Formula, Space group, Case, Method, Remark, Result
monoclinic gallium sesquioxide, -, "iron-hafnium pair (Fe_Ga–Hf_Ga), minimum-energy configuration at every charge state", DD-r2SCAN, not checked against measurements, "defect relaxation volume in charge state +1 at E_F = E_VBM 10.0 Å^3; trace of the relaxation volume tensor for q = +1, E_F at the CBM 17.2 Å^3"
(10-10) surface of β-Si3N4 bearing 4.5 NH2 and 4.5 NH per square nanometer, -, "band of the antisymmetric N-H stretch of NH2 bonded to Si (one mode per cell) at the reacting site after the step N-H* + Hf(NMe2)4 → N-Hf(NMe2)3* + HNMe2, cell area 1.3 nm²", DFT-PBEsol, not checked against measurements; the product may have lower forms, IR band intensity per simulation cell (electric field along the surface normal) 0.5 km/mol
layered hexagonal (held flat) Zn0.67Mg0.33O with uncompensated vacancies on 4.17% of the O sites, -, "unstressed, disorder represented by a single Zn32Mg16O46 quasirandom cell", r2SCAN+rVV10, not checked against measurements, energy relative to the wurtzite phase 55.3 meV per formula unit
amorphous In-Ga-Zn-O (In:Ga:Zn = 2:1:1), -, "O atom (bonded to 1 In, 2 Ga and 1 Zn; 3.57 Å from the defect) at interstitial H (charge +1; as a hydroxyl; nearest metals Ga at 2.4 Å, Ga at 2.6 Å, Ga at 2.8 Å, In at 3.1 Å and Zn at 3.1 Å)", LAK on r2SCAN geometries, such values missed their lab check; a learned potential made the glass, ¹⁷O NMR quadrupolar coupling parameter C_Q 4.06 MHz
dangling bond of Ge3≡Ge• type near the Ge(001)/HfO2 interface, -, "0.7 Å into the Ge from interface 2, the lower (001) face of Ge against HfO2, total charge 0, reaction: Ge-H → bare Ge + H in a nearby bond", HSE06 + transition-state theory with a kT/h prefactor, one path at one site in one model; not checked against measurements, "common logarithm of the forward rate coefficient in s⁻¹, with zero-point correction, at 125 °C -9.8; common logarithm of the forward rate coefficient in s⁻¹, with zero-point correction, at 400 °C -0.3; common logarithm of the zero-point-corrected back-reaction rate in s⁻¹ at 125 °C 7.1; common logarithm of the zero-point-corrected back-reaction rate in s⁻¹ at 400 °C 9.7"
adsorbate-free Ir(111), -, "band of the C-C stretch of CH3 bonded to C (2 modes per cell) at the reacting site before the step ZnEt* → Zn* + Et* (earlier: ZnEt2 dissociates at its bond to Et), cell area 1.0 nm²", DFT-PBEsol, -, mean bond distance of the stretching bonds 1.515 Å
aluminum monophosphide (AlP), F-43m, "copper on the aluminum sublattice at the P-core 30° Shockley partial dislocation, Burgers vector 1/6⟨112⟩, line along ⟨110⟩, glide plane (111), core structure: glide set, with its core atoms paired along the line, one defect per 15.5 Å of line", HSE06 on r2SCAN geometries, "the same calculation in r2SCAN missed its lab check in Si; includes the potential of a charged line, which depends on the cell", "defect–dislocation binding energy for q = -1, positive for attraction 1.01 eV; defect–dislocation binding energy for q = -2, positive for attraction 0.81 eV"
diffusion of the interstitial O along the coincidence interface of tetragonal MoSi2(110) with two sheets of graphene, -, "4:13 interface supercell, layers twisted by 13.9°, graphene lattice strained 2.1% and 1.8%", r2SCAN+rVV10, the same calculation in r2SCAN missed its lab check; an idealized interface, "migration energy along [-111] 0.59 eV; migration energy in the plane, orthogonal to [-111] 0.59 eV; migration barrier along the easiest direction, referenced to bulk -0.27 eV; migration barrier in the easiest direction minus the bulk's, plus the segregation energy -4.65 eV"
gaseous P(NH2)2, -, name: diamidophosphorus, binary-encounter-Bethe (BEB) theory on G0W0 levels//ωB97X-D3(BJ), not checked against measurements, total electron-impact ionization cross section at 8 eV 0.199 Å²; total electron-impact ionization cross section at 10 eV 0.595 Å²; total electron-impact ionization cross section at 12 eV 1.20 Å²; total electron-impact ionization cross section at 15 eV 2.42 Å²; total electron-impact ionization cross section at 20 eV 4.39 Å²; total electron-impact ionization cross section at 30 eV 7.19 Å²
elementary reaction cyclo[C(CH2CH3)(SiI)CHCHCHCH]_ads → cyclo[C(CH2CH3)(Si)CHCHCHCH]_ads + I_ads over Ni/Si-terminated NiSi(010) (axis setting b < a < c), -, -, harmonic transition-state theory on r2SCAN+rVV10//rev-vdW-DF2, the same calculation in rev-vdW-DF2 missed its lab check on barriers; the saddle has no imaginary mode on a rigid slab, "base-10 logarithm of the forward reaction rate constant in s⁻¹ at 200 °C 12.2; base-10 logarithm of the forward reaction rate constant in s⁻¹ at 300 °C 12.2; base-10 logarithm of the forward reaction rate constant in s⁻¹ at 400 °C 12.2; log10 of the reverse rate constant in s⁻¹ at 300 °C, per site at unit coverages 10.7"
the gas-phase dissociative ionization e⁻ + ZrCl3(OAc) → ZrCl2(OAc)⁺ + Cl + 2 e⁻, -, -, CCSD(T)//ωB97X-D3(BJ), not checked against measurements, "E_th (thermochemical, 0 K) 11.49 eV"
the reaction CH3O* → HCHO* + H* on Rh(100), -, -, harmonic transition-state theory on optB88-vdW//rev-vdW-DF2, the same calculation in rev-vdW-DF2 missed its lab check on barriers, "base-10 logarithm of the forward reaction rate constant in s⁻¹ at 200 °C 7.6; base-10 logarithm of the forward reaction rate constant in s⁻¹ at 300 °C 8.4; base-10 logarithm of the forward reaction rate constant in s⁻¹ at 400 °C 9.1; log10 of the reverse rate constant in s⁻¹ at 300 °C, per site at unit coverages 5.5"
Ni3Sn4, C2/m, "Ni3Sn4 structure type (b < c < a, β = 105°), uniaxial-stress tensile loading along [001]", DFT (r2SCAN), -, "minimum phonon frequency over q-points commensurate with a small supercell at a tensile strain of 8.8% (excluding acoustic modes at Γ, imaginary given as negative) 1.74 THz"
CHCNH* → CCNH* + H* on Pt(111), -, -, optB88-vdW//rev-vdW-DF2, the same calculation in rev-vdW-DF2 missed its lab check, E_a from the adsorbed reactant 0.96 eV
baddeleyite (zirconium(IV) oxide), -, "carbon-hafnium pair (C_O–Hf_Zr), charge +4, at a 3-fold site of O, C1 symmetry, local vibrational mode: the highest of 3", DFT (r2SCAN), "its lab check passed, but had no case like this; the structure may be metastable in r2SCAN", harmonic isotope shift ν(¹³C) − ν(¹²C) for substitution of the defect C atom -30.6 1/cm; harmonic isotopic shift on replacing ¹⁶O with ¹⁸O at a site 1.30 Å from the defect's C -20.3 1/cm
a-SiO2 surface with OH coverage of 4.1 nm⁻², -, "etch step (*O)2SiF2 + H(g) → (*O)SiHF2 + *O• (H• breaking the Si-O back bond, from the Si side; once the site has reacted with 1 HF), site with one Si having initial d(Si–F) = 1.57, 1.58 Å and d(Si–O) = 1.60, 1.61 Å, breaking the 1.61 Å bond, cell area 1.45 nm²", HSE06-D3(BJ)//r2SCAN+rVV10 with a CCSD(T) cluster correction, "not checked against measurements; its electronic state is in doubt; one patch of a glass that a learned potential made; one site of one small amorphous model; other bonds change too; the surface is metastable, as it has a lower form", energy change on forming the product from the separated reactants 1.96 eV
an As vacancy with added NH near the interface of Al2O3 on As-terminated In0.5Ga0.5As(001), -, "1.1 Å into the In0.5Ga0.5As from interface 1, the upper As-terminated (001) face of In0.5Ga0.5As against Al2O3", hybrid DFT (HSE06), one site in one model; shallow levels aren't counted, lowest-energy charge state over the entire In0.5Ga0.5As bandgap 1 e
amorphous In-Ga-Zn-O (In:Ga:Zn = 1:2:1), -, "In atom (neighbours O at 2.16, 2.16, 2.19, 2.24, 2.32 and 2.50 Å; nearest metal Zn at 2.99 Å), defect-free, melt-quenched sample 7", DFT (r2SCAN), not checked against measurements; a learned potential made the glass, initial-state contribution to the In 1s binding energy shift from the average over In atoms in the defect-free film 0.69 eV
interstitial N at the coincidence interface of tetragonal MoSi2(110) with TiN(001), -, "area per solute 1.06 nm², supercell with 6:12 surface cells, rotation angle 1.7°, in-plane strains in TiN of 2.7% and -3.8%", DFT (r2SCAN), "not checked against measurements; an idealized interface, with no sites tried inside the TiN", "fracture-surface segregation energy of an interstitial solute relative to bulk MoSi2, solute on the MoSi2 side (negative if bound) -4.60 eV"
SnF4(001), -, "reaction Sn* + 4 F* + 4 H2(g) → Sn vacancy + SnH4(g) + 4 HF(g) at a top Sn atom (originally bonded to 6 F), 1.65 nm² surface cell", RPBE//r2SCAN+rVV10, r2SCAN+rVV10 missed its lab check on which materials etch, total reaction energy per atom removed 2.66 eV
monolayer of TiOBr2 isostructural with NbOI2, -, energy-minimized from a polar starting model, DFT (r2SCAN), the same calculation in r2SCAN+rVV10 missed its lab check, polar displacement of the metals along the metal-oxygen chain axis 0.198 Å
Ni2Si, Pnma, "free-standing 0.81 nm diameter [100] nanowire, 24 atoms per repeat, as Ni16Si8", DFT (r2SCAN), partly reconstructed from the ideal cut, "mean change in bond length after relaxation, relative to the as-cut structure -1.2 %; max. NW cross-sectional width (nucleus to nucleus) 6.8 Å"
polar o-phase (Pca21) ZrO2(001) with RuAl(110) top and bottom contacts shorted together, -, "8 cation planes thick, CsCl-type RuAl strained to fit the film, abrupt single-domain model, polarization counted from cubic fluorite, polarized from bottom to top, with one O moved from the film's outermost layer into the electrode at the bottom interface, one per 80 Å², neutral cell, planes counted from the interface that the polarization points away from", r2SCAN+rVV10, not checked against measurements, Fermi-level density of states of cation layer 7 0.0055 per eV per cation; Fermi-level density of states of cation layer 8 0.10 per eV per cation
amorphous oxide of Ga and Zn in the atomic ratio 1:2, -, "Ga atom (bonded to 4 O; to 5 O without the defect; 2.51 Å from the defect) at an O vacancy with one H 2.8 Å away (charge -1; as H on metal; the missing O was bonded to 3 Ga; the metals nearest to the vacant site are Ga at 1.5 Å, Ga at 1.6 Å, Ga at 2.5 Å, Zn at 3.3 Å and Zn at 3.7 Å)", DFT (r2SCAN), "not checked against measurements; a learned potential made the glass; metals trap two of the electrons, and in HSE06 such forms are almost never as stable as charge +1; without the cell's charged background, about 0.2 eV higher per unit of positive charge; with the core hole its sign may differ", initial-state contribution to the Ga 1s binding energy shift from the average over Ga atoms in the defect-free film 0.43 eV; change in the atom's initial-state Ga 1s binding energy on introducing the defect -0.01 eV
polar orthorhombic (Pca21) Hf0.5Zr0.5O2 with Ga on 12.5% of the cation sites and compensating vacancies on 3.12% of the O sites, -, "clamped to the polar phase's (001) plane at -2% biaxial strain, in its own lowest orientation, one quasi-random Hf14Zr14Ga4O62 cell", r2SCAN+rVV10, -, O effective coordination number 3.2; average bond distance of O to its bonded neighbors 2.101 Å
gas-phase protolysis TiCpCl3 + N2H4 → Ti(NH2NH)CpCl2 + HCl, -, -, transition-state theory with Eckart tunneling on PW6B95-D3(BJ)//ωB97X-D3(BJ), the same calculation in ωB97M-V missed its lab check on rates; one step's saddle wasn't found in DFT, log10(k_∞/cm³ molecule⁻¹ s⁻¹) at 100 °C -17.6; log10(k_∞/cm³ molecule⁻¹ s⁻¹) at 200 °C -17.3; log10(k_∞/cm³ molecule⁻¹ s⁻¹) at 300 °C -17.1; log10(k_∞/cm³ molecule⁻¹ s⁻¹) at 400 °C -16.9
the reaction Cu(acac)2(g) + HCHO(g) → Cu(s) + 2 CH3CCH(g) + 2 CH2CO(g) + CO(g) + 2 H2O(g), -, acac: acetylacetonate, ωB97M-V with measured sublimation enthalpies, this method missed its lab check, reaction enthalpy ΔH at T = 298 K 5.11 eV
"fluorinated bixbyite In2O3(111), with 3.4 F per nm²", -, "reaction InI3* → In vacancy + InI3(g) at a top In atom (originally bonded to 3 O and 3 F), 1.78 nm² cell", RPBE//r2SCAN+rVV10, not checked against measurements; a state may be metastable, E_des of the etch product 1.62 eV
3C-gallium monophosphide, -, "platinum atom occupying a gallium lattice site, charge -2, spin 1/2, about Cs symmetry, nucleus: P with 1 Pt at 2.32 Å and 3 Ga at 2.33 to 2.34 Å, 2.32 Å from the atom with the most spin", hybrid DFT (HSE06), the isotropic part lacks core polarization, eigenvalue of A(³¹P) closest to zero 383 MHz; ³¹P A-tensor principal component of second-largest magnitude 384 MHz; largest-magnitude eigenvalue of A(³¹P) 544 MHz
diamond cubic elemental silicon, Fd-3m, "selenium-tellurium pair (Se_Si–Te_Si), spin-polarized, total moment 0 μB at charge state +2 and 1 μB at charge state +1", HISS, -, ΔQ (+2/+1) 0.81 amu^½ Å; largest atomic displacement between the +2 and +1 charge states 0.07 Å
Al7BN8, Cm, "carbon atom occupying an aluminum lattice site, ordered alloy, Wyckoff position 4b, coordinated by 4 N at an average distance of 1.90 Å", hybrid DFT (HSE06), the host's gap may be too narrow; this method missed its lab check, transition level (-/3-) above E_v 4.36 eV; transition level (-/3-) below E_c 0.69 eV
amorphous In-Ga-Zn-O (In:Ga:Zn = 1:3:2), -, "Zn atom (bonded to 4 O; to 3 O without the defect; 3.50 Å from the defect) at an O vacancy with one H 2.2 Å away (charge -1; as H on metal; the missing O was bonded to 3 Ga; the metals nearest to the vacant site are Ga at 1.6 Å, Ga at 1.6 Å, Ga at 2.5 Å, Ga at 3.2 Å and Ga at 3.3 Å)", DFT (r2SCAN), "such values missed their lab check; a learned potential made the glass; metals trap two of the electrons, and in HSE06 such forms are almost never as stable as charge +1", C_Q (e²qQ/h) of ⁶⁷Zn 28.1 MHz; EFG asymmetry parameter η 0.70